Calculated properties

| formula | case | method | remark | result |
|---|---|---|---|---|
| W in place of one Ti atom 1.0 Å below the Si-terminated C54-TiSi2(111) surface | axes a < b < c | BEEF-vdW on rescaled rev-vdW-DF2 geometries | the same calculation in rev-vdW-DF2 missed its lab check on pure metals; the clean surface is partly reconstructed | energy to replace one titanium atom with tungsten using the elemental solids as reservoirs 0.77 eV; segregation energy relative to the equivalent site 4.7 Å below the surface (negative if this site is favored) 0.04 eV |
| gaseous SnMe3(OSiH3) | name: trimethyl(siloxo)tin | ωB97M-V//ωB97X-D3(BJ) | not checked against measurements | VIE 9.78 eV; AIE 8.96 eV |
| HCl/SnO2(110) (rutile, 7.0 molecules nm⁻² adsorbed on the clean surface) | removal of one surface atom as SnCl4(g), 1.29 nm² surface cell | RPBE//r2SCAN+rVV10 | not checked against measurements; a rebuilt layer, which a real surface needn't reach; an upper bound; sensitive to the slab's thickness | lowest removal energy found among the sites, with any ligands supplied by the surface 0.51 eV |
| reaction IrCp(CO)2* → Ir(CO)2* + (Cp)* on Al/Ir-terminated IrAl(110) | - | rev-vdW-DF2 | this method puts whole depositions too far uphill | reaction energy for separately adsorbed reactants and products -0.11 eV |
| Ni on Pt's site in free-standing monolayer 1T-PtSe2 | - | HSE06 | such values missed their lab check | (-1/0) thermodynamic transition level above the valence band edge 1.31 eV; (-1/0) thermodynamic transition level below the conduction band edge 0.67 eV; absolute (0/-1) transition level (vacuum level = 0) -4.82 eV; (-2/-1) thermodynamic transition level above the valence band edge 2.14 eV; (-2/-1) thermodynamic transition level below the conduction band edge -0.16 eV; absolute (-1/-2) transition level (vacuum level = 0) -3.99 eV |
| bare α-quartz SiO2(0001), closed by siloxane bridges | etch step (*O)4Si + HF(g) + HF(g) → (*O)3SiF + *OH + HF(g) (HF breaking the Si-O back bond, with a second HF as the proton's relay), 1.44 nm² surface cell | r2SCAN+rVV10 | not checked against measurements | ΔE_ads of the co-adsorbed reactant pair (negative if favorable) -0.71 eV; ΔE_rxn with reactants and products at infinite separation -1.10 eV; energy of reaction from infinitely separated reactants to surface-bound products prior to desorption -0.95 eV |
| m-HfO2 | interstitial hydrogen atom neighboring an interstitial hydrogen atom, energetically preferred configuration in each charge state | HSE06 | the pair may not be bound; not checked against measurements | (0/+2) thermodynamic transition level above the valence band edge 3.46 eV; pressure coefficient of the (+2/0) transition level relative to the valence band maximum 4 meV/GPa; ∂(E_CBM − ε(+2/0))/∂P -4 meV/GPa |
| aqueous equilibrium [VOF4]²⁻ + F⁻ ⇌ [VOF5]³⁻ | - | r2SCAN-D4/SMD//B3LYP-D4 with no outer waters | the same calculation in ωB97M-V/SMD missed its lab check; the method's mean absolute error on like measurements is 8.8 log units | log10 of the stability constant at 25 °C -0.3 |